Computed values

formula, symmetry, functional, wavelength (dip in reflectance) [nm], reflectance (dip in reflectance) [%]
barium bismuthate, C2/m, r²SCAN, 440, 11
Gd3Ni6Al2, Im-3m, r²SCAN, 390, 45
Mg₈PtBi₂, C2/m, r²SCAN, 630, 52
Ca₅CdPb₃, P6₃/mcm, r²SCAN, 620, 47
VMo2Cr, F-43m, r²SCAN, 520, 58
hcp Gd, P63/mmc, r²SCAN, 510, 49
Sc3Te2Se, C2/m, r²SCAN, 540, 19
CrSbSe₂, R-3m, r²SCAN, 470, 42
Hf₆MnIr₅, Immm, r²SCAN, 480, 42
LaRh₃C, Pm-3m, r²SCAN, 440, 39
SrRhBi2, Immm, r2SCAN+rVV10, 410, 37
Ca₂TaIr₄Ge₃, P-4m2, r²SCAN, 500, 39
La2Ir4SnSi3, P-4m2, r²SCAN, 420, 39
NdCdGa, P-62m, r²SCAN, 700, 53
BaPdO₂, P4/mmm, r²SCAN, 620, 12
CaAs2, Cmcm, r²SCAN, 420, 34